Calculated properties

Calculations on the cubic MnRhTe(110) surface (space group F-43m, No. 216) (8.6 Å film) with r2SCAN yield a net magnetic moment of 1.3 μB per atom. With vdW-DF2, we obtain for the monoclinic VAlO3(100) surface (space group P21/m, No. 11) (4.9 Å film) (remark: not the ground state) a net magnetic moment of 0.4 μB per atom. Calculations on tetragonal ordered MnCo2Si0.5Ge0.5 (space group P4/mmm, No. 123) with WC yield a net magnetic moment of 1.2 μB per atom. Calculations on a (10-11) thin film of Fe3Ga2 (about 8 Å thick, with Cu for the outermost Fe) with r2SCAN yield a net magnetic moment of 1.2 μB per atom. Calculations on tetragonal MnCu4S5 (space group I-4, No. 82) with BEEF-vdW yield a net magnetic moment of 0.1 μB per atom. With r2SCAN+D3(BJ), we obtain for the monoclinic K2IrO4(001) surface (space group C2/m, No. 12) (5.8 Å film) a net magnetic moment of 0.1 μB per atom. With PBEsol, we obtain for the tetragonal Ni8Sb(101) surface (space group I4/mmm, No. 139) (12.9 Å film) a net magnetic moment of 0.3 μB per atom. With PBEsol, we obtain for the orthorhombic PuPt(001) surface (space group Cmcm, No. 63) (17.0 Å film) a net magnetic moment of 2.7 μB per atom. Calculations on the (10-10) surface of Ag2Cr2TiSe6 (space group P-31m) (5.4 Å film) with PBEsol yield a net magnetic moment of 0.2 μB per atom. With vdW-DF2, we obtain for triclinic V4O2HF7 (space group P1, No. 1) a net magnetic moment of 0.6 μB per atom. Calculations on the tetragonal Co2PtPd(110) surface (space group P4/mmm, No. 123) (7.5 Å film) with r2SCAN yield a net magnetic moment of 1.2 μB per atom. With r2SCAN, we obtain for the cubic Y2FeGa6(111) surface (space group Fm-3m, No. 225) (19.8 Å film) a net magnetic moment of 0.3 μB per atom. Calculations on the trigonal Mn2Ga2Si(0001) surface (space group P-3m1, No. 164) (5.0 Å film) with HSE06 yield a net magnetic moment of 1.5 μB per atom. With SCAN, we obtain for tetragonal ordered Ta0.5Nb0.5Co2Ga (space group P4/mmm, No. 123) a net magnetic moment of 0.5 μB per atom. With r2SCAN, we obtain for orthorhombic Sc8MnFeCu6 (space group Fmmm, No. 69) a net magnetic moment of 0.3 μB per atom. With SOGGA, we obtain for tetragonal NiPt3Pd8Tl4 (space group I4/mmm, No. 139) a net magnetic moment of 0.0 μB per atom.